According to a collision-limit estimate on PBE0-D3(BJ), the gas-phase reaction Mo(OH)4 → Mo(OH)3 + OH (remark: not checked against measurements) has a log10 of an upper bound on the high-pressure rate constant in s⁻¹ (200 °C) of -20.3, a log10 of an upper bound on the high-pressure rate constant in s⁻¹ (300 °C) of -13.7 and a log10 of an upper bound on the high-pressure rate constant in s⁻¹ (400 °C) of -9.0. At the a collision-limit estimate on r2SCAN-D4//PBE0-D3(BJ) level, the gas-phase reaction SiH3(NSi2H6) → SiH3 + NSi2H6 (NSi2H6: disilylamido) (remark: not checked against measurements) shows a log10 of an upper bound on the high-pressure rate constant in s⁻¹ (200 °C) of -26.9, a log10 of an upper bound on the high-pressure rate constant in s⁻¹ (300 °C) of -18.9 and a log10 of an upper bound on the high-pressure rate constant in s⁻¹ (400 °C) of -13.3. At the a collision-limit estimate on CCSD(T)//PBE0-D3(BJ) level, the gas-phase reaction ZrCl3(SH) → ZrCl3 + SH (remark: not checked against measurements) shows a log10 of an upper bound on the high-pressure rate constant in s⁻¹ (200 °C) of -22.4, a log10 of an upper bound on the high-pressure rate constant in s⁻¹ (300 °C) of -15.6 and a log10 of an upper bound on the high-pressure rate constant in s⁻¹ (400 °C) of -10.8. At the a collision-limit estimate on ωB97M(2)//PBE0-D3(BJ) level, the gas-phase reaction TaEt3 → TaEt2 + Et (remark: not checked against measurements; a ground state's spin is unsure) shows a log10 of an upper bound on the high-pressure rate constant in s⁻¹ (200 °C) of -11.3, a log10 of an upper bound on the high-pressure rate constant in s⁻¹ (300 °C) of -5.9 and a log10 of an upper bound on the high-pressure rate constant in s⁻¹ (400 °C) of -2.1. According to a collision-limit estimate on ωB97M(2)//PBE0-D3(BJ), the gas-phase reaction La(SH)3 → La(SH)2 + SH (remark: not checked against measurements) has a log10 of an upper bound on the high-pressure rate constant in s⁻¹ (200 °C) of -24.9, a log10 of an upper bound on the high-pressure rate constant in s⁻¹ (300 °C) of -17.4 and a log10 of an upper bound on the high-pressure rate constant in s⁻¹ (400 °C) of -12.1. At the a collision-limit estimate on CCSD(T)//PBE0-D3(BJ) level, the gas-phase reaction GeH4 → GeH3 + H (remark: not checked against measurements) shows a log10 of an upper bound on the high-pressure rate constant in s⁻¹ (200 °C) of -22.0, a log10 of an upper bound on the high-pressure rate constant in s⁻¹ (300 °C) of -15.2 and a log10 of an upper bound on the high-pressure rate constant in s⁻¹ (400 °C) of -10.3. According to a collision-limit estimate on PBE0-D3(BJ), the gas-phase reaction SnMe2(OH)2 → SnMe(OH)2 + Me (remark: not checked against measurements) has a log10 of an upper bound on the high-pressure rate constant in s⁻¹ (200 °C) of -11.9, a log10 of an upper bound on the high-pressure rate constant in s⁻¹ (300 °C) of -6.6 and a log10 of an upper bound on the high-pressure rate constant in s⁻¹ (400 °C) of -2.9. According to a collision-limit estimate on r2SCAN-D4//PBE0-D3(BJ), the gas-phase reaction Sn(hfac)2 → Sn(hfac) + hfac (hfac: hexafluoroacetylacetonato) (remark: not checked against measurements) has a log10 of an upper bound on the high-pressure rate constant in s⁻¹ (200 °C) of -19.6, a log10 of an upper bound on the high-pressure rate constant in s⁻¹ (300 °C) of -12.5 and a log10 of an upper bound on the high-pressure rate constant in s⁻¹ (400 °C) of -7.5.